Computed values

In experiments on CdSe (P63mc), the band gap is 1.74 eV (300 K). At the DD-RSH-CAM level, cadmoselite (CdSe) shows a computed E_gap of 1.69 eV. According to HSE06, the sodium palladium oxide Na₂Pd₃O₄ (space group No. 71) has a formation energy of -0.92 eV per atom. At the HSE06 level, the scandium cadmium aluminum oxide ScCd₃AlO₆ (space group No. 160) shows a computed minimum vertical band gap of 2.269 eV. At the PBEsol level, the zirconium ruthenium silicide ZrRuSi₂ (space group No. 166) (fixed ZrCoSi₂ cell) (remark: without LO-TO splitting) shows a highest phonon wavenumber at q = 0 (without LO–TO splitting) of 449 cm⁻¹. At the HSE06 level, ordered HfTa₀.₅Nb₀.₅Si₀.₂₅Ge₀.₇₅ (space group No. 5) shows a formation energy of -0.72 eV per atom. At the PBEsol level, the strontium silver arsenide Sr₂AgAs (space group No. 166) shows a formation energy of -0.63 eV per atom. At the r2SCAN level, BaMgIn₃ intermetallic (space group No. 119) ((001) plane strained biaxially by +0.5%) (remark: without LO-TO splitting) shows a highest phonon wavenumber at q = 0 (without LO–TO splitting) of 190 cm⁻¹. According to PBEsol, CsBrF₂ (space group No. 194) has a cell volume per atom of 30.7 A^3/atom. According to MACE-MPA-0 (machine-learned potential), Co3Al2 (space group R-3m) (remark: without LO-TO splitting) has a highest phonon wavenumber at q = 0 (without LO–TO splitting) of 349 cm⁻¹. At the HSE06 level, InGaAl3As5 (space group Imm2) shows a cell volume per atom of 24.0 A^3/atom. At the MACE-MPA-0 (machine-learned potential) level, Rh3IrAl4 (space group P4/mmm) shows a lowest q = 0 optical phonon frequency ν_opt (minus sign if imaginary) of 79.67 cm⁻¹. At the SevenNet-0 (machine-learned potential) level, the niobium ruthenium nitride NbRuN₂ (space group No. 26) shows a cell volume per atom of 12.4 A^3/atom. At the HSE06 level, the lutetium carbide Lu₃C (space group No. 71) shows a lowest q = 0 optical phonon frequency ν_opt (minus sign if imaginary) of 94.17 cm⁻¹. At the HSE06 level, Ag₂GeCdCl₆ (space group No. 146) shows a lowest q = 0 optical phonon frequency ν_opt (minus sign if imaginary) of 20.12 cm⁻¹. According to r2SCAN+D3(BJ), MgGa₃ intermetallic (space group No. 139) has a cell volume per atom of 17.4 A^3/atom. At the PBEsol level, the gadolinium scandium oxide GdScO₃ (space group No. 62) (+1% uniaxial strain parallel to [100]) shows a maximum first-shell bond length around scandium of 2.108 Å and an avg. transverse strain εT of -0.332 %.